[r2SCAN with independent particles and HSE06's gap, where absorption reaches 1 per μm] NaMgP (Pnma), gap: HSE06, wavelength: 400, thickness: 500: photon energy at which absorption reaches 1 per μm = 2.61 eV
[r2SCAN with independent particles and HSE06's gap, where absorption reaches 1 per μm] Cs3NaPd2H4 (Cmcm), gap: HSE06, wavelength: 589, thickness: 500: photon energy at which absorption reaches 1 per μm = 1.55 eV
[r2SCAN+rVV10 with independent particles and G0W0's gap, where absorption reaches 1 per μm] magnesium scandium selenide spinel, gap: G0W0, wavelength: 480, thickness: 500 (remark: 0.33 eV above the gap): photon energy at which absorption reaches 1 per μm = 3.04 eV
[r2SCAN+rVV10 with independent particles and HSE06's gap, where absorption reaches 1 per μm] Ag₂GeTe₃ (Cc), gap: HSE06, wavelength: 589, thickness: 500: photon energy at which absorption reaches 1 per μm = 0.51 eV
[r2SCAN+rVV10 with independent particles and HSE06's gap, where absorption reaches 1 per μm] CsMgP (P4/nmm), gap: HSE06, wavelength: 589, thickness: 500 (remark: by direct transitions alone, 0.25 eV above the indirect gap): photon energy at which absorption reaches 1 per μm = 2.22 eV
[r2SCAN+U with independent particles and HSE06's gap, where absorption reaches 1 per μm] KFeMo₂O₈ (P3̄m1), gap: HSE06, wavelength: 589, thickness: 500: photon energy at which absorption reaches 1 per μm = 4.03 eV
[r2SCAN+rVV10 with independent particles and HSE06's gap, where absorption reaches 1 per μm] Li₂ZnSiS₄ (Pc), gap: HSE06, wavelength: 1030, thickness: 500: photon energy at which absorption reaches 1 per μm = 5.04 eV
[r2SCAN+rVV10 with independent particles and HSE06's gap, where absorption reaches 1 per μm] Ca₂HfO₄ (P2₁/c), gap: HSE06, wavelength: 589, thickness: 500 (remark: by direct transitions alone, 0.18 eV above the indirect gap): photon energy at which absorption reaches 1 per μm = 6.20 eV
[PBEsol with independent particles and HSE06's gap, where absorption reaches 1 per μm] Pb₂HgF₆ (P31c), gap: HSE06, wavelength: 589, thickness: 500 (remark: by direct transitions alone, 0.33 eV above the indirect gap): photon energy at which absorption reaches 1 per μm = 4.50 eV
[r2SCAN with independent particles and HSE06's gap, where absorption reaches 1 per μm] GaTaO4 (Cmmm), gap: HSE06, wavelength: 589, thickness: 500: photon energy at which absorption reaches 1 per μm = 4.27 eV
[r2SCAN with independent particles and HSE06's gap, where absorption reaches 1 per μm] BaSbO₃ (Fm3̄m), gap: HSE06, wavelength: 589, thickness: 500 (remark: by direct transitions alone, 1.23 eV above the indirect gap): photon energy at which absorption reaches 1 per μm = 2.70 eV
[r2SCAN with independent particles and HSE06's gap, where absorption reaches 1 per μm] LuBiO₃ (Pnma), gap: HSE06, wavelength: 589, thickness: 500: photon energy at which absorption reaches 1 per μm = 4.28 eV